First-principles data

CuY2RbS4 (space group Cmcm, no. 63) | r2SCAN | proportion of the phonon thermal conductivity due to interband tunnelling at 300 K in r2SCAN 5 % | κph anisotropy ratio (max/min, 300 K, r2SCAN-BTE) 1.83 | lattice thermal conductivity along the least conductive direction at 300 K (BTE, r2SCAN) 2.42 W/(m K) | mode-averaged phonon linewidth normalized by frequency at 300 K with the r2SCAN meta-GGA 1.9 % | κL along the highest-κ direction at 300 K (r2SCAN, BTE) 4.43 W/(m K) | phonon mean free path at which the normalized cumulative κL reaches 0.5 (BTE with r2SCAN, T = 300 K) 38.1 nm
Th2CeO6 (space group Immm, no. 71) | r2SCAN | proportion of the phonon thermal conductivity due to interband tunnelling at 300 K in r2SCAN 7 % | κph anisotropy ratio (max/min, 300 K, r2SCAN-BTE) 1.13 | lattice thermal conductivity along the least conductive direction at 300 K (BTE, r2SCAN) 9.12 W/(m K) | mode-averaged phonon linewidth normalized by frequency at 300 K with the r2SCAN meta-GGA 2.2 % | κL along the highest-κ direction at 300 K (r2SCAN, BTE) 10.29 W/(m K) | phonon mean free path at which the normalized cumulative κL reaches 0.5 (BTE with r2SCAN, T = 300 K) 20.7 nm
Rb2Cu2TiS4 (space group P42/mcm) | r2SCAN | proportion of the phonon thermal conductivity due to interband tunnelling at 300 K in r2SCAN 6 % | κph anisotropy ratio (max/min, 300 K, r2SCAN-BTE) 1.62 | lattice thermal conductivity along the least conductive direction at 300 K (BTE, r2SCAN) 1.37 W/(m K) | mode-averaged phonon linewidth normalized by frequency at 300 K with the r2SCAN meta-GGA 2.5 % | κL along the highest-κ direction at 300 K (r2SCAN, BTE) 2.22 W/(m K) | phonon mean free path at which the normalized cumulative κL reaches 0.5 (BTE with r2SCAN, T = 300 K) 18.5 nm
HgCu2O4 (space group I4_1/a, no. 88) | r2SCAN | proportion of the phonon thermal conductivity due to interband tunnelling at 300 K in r2SCAN 6 % | κph anisotropy ratio (max/min, 300 K, r2SCAN-BTE) 1.38 | lattice thermal conductivity along the least conductive direction at 300 K (BTE, r2SCAN) 4.84 W/(m K) | mode-averaged phonon linewidth normalized by frequency at 300 K with the r2SCAN meta-GGA 1.8 % | κL along the highest-κ direction at 300 K (r2SCAN, BTE) 6.69 W/(m K) | phonon mean free path at which the normalized cumulative κL reaches 0.5 (BTE with r2SCAN, T = 300 K) 42.8 nm